Cu6TaNbTe8 in No. 115 was studied in derived from HSE06, and from the study of doping limits (r2SCAN, against HSE06's band edges), where its width of the Fermi-level window between the doping limits equals 1.78 eV.
Sc12Co5Al in No. 71 was studied in DFT-r2SCAN, where its cell volume per atom equals 19.2 Å³ per atom.
TlNi2Se2 in No. 139 was studied in DFT-r2SCAN, where its modulus of rigidity (G) equals 20 GPa and its elastic modulus equals 53 GPa.
FeAl15Sn8O32 in No. 1 was studied in HSEsol (remark: the magnetic order is undecided), where its magnetic moment equals 0.09 μB/atom.
Within the study of a defect (r2SCAN+rVV10, against HSE06's band edges), interstitial Zn (Zn_i) in Cu2In2Te3S in No. 5 is found to have an E_f(defect) at E_F = (E_V + E_C)/2 for the most favorable chemical potentials of 2.35 eV and an energy to form the interstitial from its elemental reservoir at a mid-gap Fermi level of 1.46 eV.
Within DFT-r2SCAN, K2Pt(IO3)6 in No. 148 is found to have a magnetic moment of 0.00 μB/atom.
TbPdIn in No. 189 was studied in DFT-r2SCAN, where its E_form equals -0.92 eV/atom.
Within r2SCAN+U+rVV10, MnCrO3(SeO3) in No. 4 is found to have a K_0 of 45 GPa.
Pd13Te2(010) surface in No. 2 was studied in RPBE, where its DFT-RPBE adsorption energy E_ads of H equals -0.45 eV, its ΔE_ads(OH) at the RPBE level equals 0.64 eV and its RPBE adsorption energy difference ΔE_H − ΔE_OH equals -1.09 eV.
defect chalcopyrite CdGa2Te4 in No. 82 was studied in the study of doping limits (r2SCAN+rVV10, against HSE06's band edges), where its lowest Fermi level attainable by p-type doping, referenced to the VBM equals 0.32 eV, its depth of the n-type pinning level below the bottom of the conduction band equals 0.63 eV and its lower of the n-type and p-type doping limits equals 0.32 eV.
Within DFT-r2SCAN, IrZnIn in No. 47 is found to have a K_0 of 134 GPa.
Within DFT-HSE06, paralstonite BaCa(CO3)2 is found to have a calculated band gap of 6.10 eV.
Sc10C3Sb4 in No. 139 was studied in DFT-r2SCAN, where its K_0 equals 95 GPa.
Within an optimally tuned hybrid (PBE-based, with a spin-orbit correction), Y7Cu3Te12 in No. 1 is found to have a calculated E_g,dir − E_g,fund (OT hybrid functional) of 0.97 eV.
Ca3PbTe4 in Cmmm was studied in r2SCAN+rVV10, where its cell volume per atom equals 32.9 Å³ per atom.
Sr3LaCo2O8 in No. 38 was studied in r2SCAN+U, where its magnetic moment equals 0.00 μB/atom. When La0.5Sr1.5CoO4 (alloy, K2NiF4 type, I4/mmm) is measured, the saturation moment per atom is 0.071 μB (extrapolated to 0 K, vibrating sample magnetometer).